We ran GGA-PBEsol on HfNbCu$_{2}$Si$_{4}$ (P4mm) and found that its C$_{33}$ is 239.0 GPa, its C$_{44}$ is 131.6 GPa, its isotropic Poisson ratio (VRH) is 0.225, its v$_{L}$ (polycrystal) is 6.429 km/s, its polycrystalline transverse sound velocity is 3.831 km/s and its Θ$_{D}$ (elastic) is 520.6 K.